Calculated properties

GaF3(01-12) at its fivefold site, top Ga atom (originally bonded to 5 F) carrying 1 NH2 (the surface has 1 F fewer), 2.01 nm² cell; r2SCAN+rVV10; Bader charge of the Ga atom: 2.10 e; total Bader charge of the ligands: -0.41 e; outward displacement of the Ga atom: 0.07 Å; length of the Ga atom's shortest bond to the surface: 1.84 Å; number of the Ga atom's remaining bonds to the surface: 4
zinc-blende ZnS (F-43m), Ga on Zn's site; r2SCAN (remark: this charge state isn't settled); Bader charge of the Ga atom (defect charge +1): 1.36 e; Bader charge of the Ga atom (defect charge -1): 0.58 e